dissociation of adsorbed SiCl4 into SiCl3* and Cl* on the Ru/Si-terminated (110) surface of CsCl-type RuSi at an O precoverage of 12.3 nm⁻², 0.97 nm² of surface per periodic cell by optB88-vdW//rev-vdW-DF2 (remark: the same calculation in rev-vdW-DF2 missed its lab check on clean surfaces' barriers; the layer has a lower arrangement that the search missed; the surface itself rearranges; counts from the reactant's rearranged layer; the search may have missed a lower arrangement of the layer; may include a further rebuilding of the surface; only an estimate, as no saddle converged; DFT didn't follow the whole path) -> ETS relative to the gas-phase reactant 1.50 eV
NiSi (Pnma, orthorhombic), isolated 1.11 nm thick (001) slab, atomic layers: 16, termination: Si on Ni (both surfaces), as-cut outer layer spacing: 0.59 Å, adsorbate: N (ordered, top surface), coverage: 5.9 atoms/nm² by r²SCAN (remark: not checked against measurements) -> [E(slab + n N) − E(slab) − (n/2) E(N2)]/n without ZPE -0.14 eV
pristine Si-O bond near the interface of a monoclinic HfO2(001) layer on amorphous SiO2, 0.6 Å into the amorphous SiO2 from interface 1, total charge 0, reaction: Si-O + HCl → Si-Cl + H-O by r²SCAN+rVV10 (remark: one path at one site in one model; the bonds that change differ from those named; an end point may not be fully relaxed; not checked against measurements) -> forward reaction barrier 2.02 eV, activation energy for the reverse reaction, Ea,r 0.69 eV, reaction energy ΔEr (EFS − EIS) 1.33 eV
a-SiO2 (4.1 OH/nm²), band of the symmetric C-H stretch of CH3 bonded to O (3 modes per cell) at the reacting site after the step O-H* + Si(nPr)(OMe)3 → O-Si(OMe)3* + C3H8, cell covering 1.5 square nanometres by r²SCAN+rVV10 (remark: such values missed their lab check in r2SCAN+rVV10; one small patch, and a learned potential made the glass; the product may have lower forms) -> intensity-weighted centroid of the harmonic frequencies 3007 1/cm, anharmonic frequency (Morse estimate) 2878 1/cm, harmonic wavenumber after deuteration (H → D) 2154 1/cm
Si (Fd-3m, cubic), interstitial Cl at the Frank partial of vacancy type, Burgers vector 1/3⟨111⟩, line along ⟨110⟩, fault plane (111), core structure: 5/7 ring, with every atom fourfold, one defect per 15.4 Å of line by r²SCAN -> dNN(Cl), bulk, q = +1 2.14 Å, net charge on the chlorine atom from Löwdin population analysis, for the bulk defect with total charge +1 0.00 e
amorphous In-Ga-Zn oxide (In:Ga:Zn = 3:1:1), In atom (bonded to 5 O; 3.83 Å from the defect) at interstitial H (charge -1; as H on metal; nearest metals In at 1.9 Å, In at 2.0 Å, Zn at 2.7 Å, Ga at 2.9 Å and In at 3.4 Å) by r²SCAN (remark: not checked against measurements; a learned potential made the glass; usually not the lowest form at this charge; without the cell's charged background, about 0.2 eV higher per unit of positive charge; with the core hole its sign may differ) -> In 1s XPS binding energy shift (initial-state approximation) referenced to the mean of all In sites in the defect-free film -0.35 eV, change in the atom's initial-state In 1s binding energy on introducing the defect -0.16 eV
Cu2Al3 (P-3m1), free-standing 0.56 nm diameter [2-1-10] nanowire, 7 atoms per repeat, as Al4Cu3, 300 K, current along the wire by PBEsol on rescaled r²SCAN geometries (remark: not checked against measurements) -> ballistic conductance 2.65 G₀, area-specific ballistic conductance G_bal/A 0.828 ×10¹⁵ S/m², ballistic conductance per unit area normalised by its bulk value 1.43, bulk-normalized conductivity (CRTA, same τ as bulk) 1.35
bare Ir(111) surface, ordered monolayer of the phosphonic acid C12H11O3P (R-PO(OH)2 → RPO3H* + ½ H2, R = biphenyl-4-yl), molecules packed at 4.49 per nm², 2 to a cell by rev-vdW-DF2 (remark: this kind of calculation missed its lab check; such tilts were far too large) -> average chain tilt angle with respect to the surface normal 16.5 °
reaction Hf(CH3O)(MeCp)2* → Hf(CH3O)(MeCp)* + (MeCp)* on Hf/N-terminated HfN(100) by harmonic transition-state theory on optB88-vdW//rev-vdW-DF2 (remark: the same calculation in rev-vdW-DF2 missed its lab check on barriers; only an estimate, as no saddle converged) -> log10 of the rate constant of the forward reaction in s⁻¹ at 200 °C 12.7, log10 of the rate constant of the forward reaction in s⁻¹ at 300 °C 12.8, log10 of the rate constant of the forward reaction in s⁻¹ at 400 °C 12.9, log₁₀(k_−1/s⁻¹), reverse step, per site with θ = 1 for each reacting adsorbate, T = 300 °C 4.9
interstitial H in amorphous In-Ga-Zn oxide (In:Ga:Zn = 1:1:2), 162-atom sample no. 7, Fermi level at the conduction band minimum, against ½H2 by HISS (remark: a learned potential made the glass; not checked against measurements) -> formation energy at the most stable site in charge state +1 -0.62 eV
B diffusion along the Σ11 (113)[1-10] symmetric tilt grain boundary in bcc Mo by RPBE (remark: the same calculation in r2SCAN missed its lab check) -> Q ∥ [1-10] (incl. any defect formation) 1.97 eV, Q ∥ [33-2] (incl. any defect formation) 3.69 eV, activation energy in the easiest direction minus the bulk value 0.77 eV, Qgb,min − Q_bulk + E_seg -2.68 eV
amorphous InGaZnO4 (cooled at 3 K/ps), In atom (neighbours O at 2.06, 2.08, 2.12, 2.16 and 2.24 Å; nearest metal Ga at 3.13 Å; 4.81 Å from the defect) at an O vacancy holding one H (charge 0; as H on metal; the missing O was bonded to 1 In, 1 Ga and 2 Zn; nearest metals Ga at 2.0 Å, In at 2.1 Å, Zn at 2.1 Å, Ga at 2.9 Å and Zn at 3.3 Å) by r²SCAN (remark: a learned potential made the glass; this form is never the stable one in HSE06) -> integrated s spin density within the atom's PAW sphere 0.001 electrons, p-orbital spin population in the atom's PAW sphere 0.001 electrons, d-projected spin population within the atomic PAW sphere 0.000 electrons
Rh (Fm-3m, cubic), under uniaxial tension along [211], all other stress components relaxed by RPBE (remark: not checked against measurements; in r2SCAN an instability sets in before the peak) -> nominal tensile strain at the stress maximum 15 %
polar orthorhombic ZrO2 (space group Pca2_1) with 3.12% of the cations replaced by Si and 3.12% by Ce, stress-free, single Zr30SiCeO64 special quasirandom structure, collective polarization reversal through the Pbcm intermediate with oxygen crossing the cation planes by r²SCAN+rVV10 (remark: not checked against measurements) -> ferroelectric switching energy barrier 138.0 meV per formula unit, ΔE(reversed − initial), same dopant site occupancy 0.5 meV per formula unit, ½ΔP on switching, c-axis component 73.6 μC/cm²
otherwise unpassivated InP(110) surface, reaction SH* → S* + H* (decomposition of an adsorbed fragment; the group's H moves to a surface P atom that is three or more bonds from its site, and its S atom bonds to a surface In atom that is two bonds from its site) at two bonded surface atoms (In-SH and P-H), cell cross-section 1.47 nm² parallel to the surface by r²SCAN+rVV10 -> ΔZPE‡ from the initial state of the path -0.07 eV, zero-point energy correction to the reaction energy 0.00 eV
α-MoTe2, chromium in an interstitial position by HSE (remark: a lower state may be missing; less sure for a partly filled d or f shell; this method missed its lab check) -> (2+/0) transition level above the valence band 0.54 eV, (2+/0) transition level below the conduction band 0.67 eV, (0/-) acceptor level above the valence band 0.83 eV, (0/-) acceptor level below the conduction band 0.38 eV
TaN (P-6m2, hexagonal), isolated 1.3 nm thick (0001) slab, 9 atomic layers, Ta-terminated on both sides, ordered H adlayer of 6.7 atoms/nm² on the top surface, T = 300 K, transport along [11-20] by PBEsol + non-self-consistent spin-orbit coupling on rescaled r²SCAN geometries (remark: not checked against measurements; a slightly lower magnetic state may exist) -> ballistic conductance per unit width 5.00 G₀/nm, area-specific ballistic conductance G_bal/A 0.300 ×10¹⁵ S/m², ballistic conductance per unit area normalised by its bulk value 15.8, bulk-normalized conductivity (CRTA, same τ as bulk) 14.4
β-phase Si3N4(0001) with surface densities of 6.0 nm⁻² for fluorine and 6.0 nm⁻² for NH, ligand transfer F* + In(CH3)3 → CH3* + InF(CH3)2, which hands CH3 to a top Si atom (originally bonded to 3 N and 1 F), simulation cell with a 1.50 nm² cross-section parallel to the surface by r²SCAN+rVV10 (remark: this method missed its lab check on barriers; a higher saddle may lie on the way) -> activation barrier relative to the adsorbed state 1.76 eV, apparent activation barrier relative to the separated reactants 1.17 eV, activation energy of the reverse reaction, measured from the adsorbed products 1.59 eV, largest cumulative energy rise from any state to a later one on the reaction and desorption pathway 1.76 eV
clean TiN(100) surface, surface Ti atom (bonded to 5 N, and to N of the adsorbate; level with the adsorbate-free surface's top heavy atom; one of 3 alike) beside intact adsorbed Hf(NEtMe)4, adsorbate coverage of 0.56 per nm² by r²SCAN on r²SCAN+rVV10 geometries -> atoms-in-molecules (AIM) charge on Ti in the ground state 1.84 e, Bader charge of Ti with the core hole (hole charge included) 1.46 e, initial-state Ti 2p3/2 CLS range over like atoms (max − min) 0.39 eV
aminated monoclinic HfO2(001) slab with 3.8 NH2 and 3.8 OH per nm², both in bridge sites, surface O atom (bonded to 2 Hf, and to Mo of the adsorbate; accepting an H bond from O; 0.3 Å below the adsorbate-free surface's top heavy atom) beside the adsorbed product of the step N-H* + MoO2Cl2 → N-MoO2Cl* + HCl, adsorbate coverage of 0.95 per nm² by r²SCAN ΔSCF on r²SCAN+rVV10 geometries (remark: its lab check passed, but had no case like this; the surface is metastable, as it has a lower form; the product may have lower forms) -> binding energy Eb of the oxygen 1s level with respect to the vacuum level of the surface without adsorbates (calibrated to one measured line) 534.82 eV, O 1s CLS relative to the substrate component 0.11 eV, O 1s XPS shift due to initial-state effects, measured from the substrate's own peak 0.14 eV, final-state relaxation term in BE(O 1s) − BE(substrate O 1s) -0.03 eV
amorphous oxide of In and Zn in the atomic ratio 5:1, O atom (bonded to 3 In; to 4 In without the defect; 2.90 Å from the defect) at an O vacancy (charge +2; the missing O was bonded to 2 In and 1 Zn; nearest metals Zn at 2.1 Å, In at 2.5 Å, In at 2.5 Å, Zn at 2.6 Å and In at 3.4 Å) by r²SCAN (remark: such values missed their lab check; a learned potential made the glass) -> ¹⁷O C_Q 3.67 MHz, EFG asymmetry parameter η 0.51
amorphous In-Ga-Zn-O (In:Ga:Zn = 2:3:1), Ga atom (bonded to 4 O; 2.57 Å from the defect) at an O vacancy (charge +2; the missing O was bonded to 3 In and 1 Ga; nearest metals In at 2.4 Å, In at 2.4 Å, In at 2.5 Å, Ga at 2.6 Å and Ga at 2.6 Å) by r²SCAN (remark: not checked against measurements; a learned potential made the glass; includes a lasting rearrangement of the glass; without the cell's charged background, about 0.2 eV higher per unit of positive charge; with the core hole its sign may differ) -> Ga 1s XPS binding energy shift (initial-state approximation) referenced to the mean of all Ga sites in the defect-free film 0.12 eV, change in the atom's initial-state Ga 1s binding energy on introducing the defect 0.36 eV
amorphous oxide of In and Ga in the atomic ratio 1:2, O atom (bonded to 1 In and 2 Ga; 2.58 Å from the defect) at interstitial H (charge -1; as a hydroxyl; nearest metals In at 2.5 Å, In at 2.5 Å, Ga at 2.5 Å, Ga at 2.6 Å and In at 2.6 Å) by LAK on r²SCAN geometries (remark: such values missed their lab check; a learned potential made the glass; metals trap two of the electrons, and in HSE06 such forms are almost never as stable as charge +1) -> ¹⁷O C_Q 4.69 MHz
2H-AlN, hafnium–hafnium defect pair (Hf_Al–Hf_Al), charge 0, spin 1, about Cs symmetry, nucleus: Al with 4 N at 1.84 to 1.90 Å, 3.19 Å from the atom with the most spin, mean of 2 alike by DD-PBE0 on HSE06 geometries (remark: the ground state is unsure) -> ²⁷Al quadrupolar coupling constant 2.87 MHz, spin-up minus spin-down electron count in the atom's Voronoi cell 0.012 electrons
zinc-blende-type Al0.75Sc0.25N alloyed with Ca and Si at cation fractions of 4.17% and 4.17%, respectively, σ = 0, single SQS configuration, Al32Sc12Si2Ca2N48 by DFT-LDA (remark: not checked against measurements) -> lattice parameter a 4.482 Å
elementary step ZrI4(ads) + AlI2(ads) → AlI3(ads) + ZrI3(ads) on Al-terminated D0_23 ZrAl3(110) by r²SCAN+rVV10//rev-vdW-DF2 (remark: this method puts whole depositions too far uphill) -> reaction energy for separately adsorbed reactants and products 0.41 eV
amorphous In-Ga oxide (In:Ga = 3:1), O atom (of a hydroxyl; neighbours In at 2.19 Å (which has 6 O), In at 2.26 Å (7 O), In at 2.26 Å (5 O); H at 0.977 Å; 0.98 Å from the defect) at interstitial H (charge -1; as a hydroxyl; nearest metals In at 2.4 Å, Ga at 2.6 Å, In at 2.6 Å, In at 2.7 Å and In at 2.8 Å) by LAK on r²SCAN geometries (remark: such values missed their lab check; a learned potential made the glass; it may ionize in a larger cell; metals trap two of the electrons, and in HSE06 such forms are almost never as stable as charge +1) -> ¹⁷O C_Q -5.59 MHz, EFG asymmetry parameter η 0.62
gas-phase dissociation S(OiPr)2⁻ → S(OiPr) + OiPr⁻ by ωB97M-V//ωB97X-D3(BJ) (remark: not checked against measurements) -> dissociation energy at 0 K 1.12 eV
clean Au(111) surface, surface Au atom (bonded to 9 Au, and to Si of the adsorbate; 0.2 Å above the adsorbate-free surface's top heavy atom) beside the adsorbed product of the step SiMe3(NMe2) → SiMe3* + NMe2*, adsorbate coverage of 0.86 per nm² by PBEsol ΔSCF on r²SCAN+rVV10 geometries (remark: its lab check passed, but had no case like this; the real surface's full reconstruction is left out; the product may have lower forms) -> binding energy of the Au 4f7/2 photoemission line (zero at the Fermi level, calibrated using one measured line) 84.17 eV, Au 4f7/2 CLS relative to the substrate component 0.23 eV
Aurivillius-phase SrBi2Ta2O9 (Cmc21, orthorhombic), palladium in an interstitial position by DD-RSH-CAM -> r_min(Pd–O), charge state q = +4 1.97 Å, r_min(Pd–O), charge state q = +2 1.98 Å, r_min(Pd–O), charge state q = +1 2.17 Å, r_min(Pd–O), charge state q = 0 2.18 Å
ZrN (Fm-3m, cubic), substitutional palladium on the zirconium site, chemical potentials bounded by the elemental phases or spontaneous vacancy formation, competing compounds not considered by RPBE on r²SCAN geometries (remark: not checked against measurements) -> dissolution energy of Pd from bulk Pd (Zr-rich) 3.71 eV, dissolution energy of Pd from bulk Pd (N-rich) 1.74 eV
clean Ru(0001) surface, C atom (bonded to 2 H, C and Si) of intact adsorbed Si(nPr)(OMe)3, adsorbate coverage of 0.63 per nm² by RPBE ΔSCF on r²SCAN+rVV10 geometries (remark: not checked against measurements) -> core-level C 1s binding-energy shift (relative to C bonded to 2 H, C and Si in gaseous Si(nPr)(OMe)3, after adding the adsorbate-free surface's work function) -0.55 eV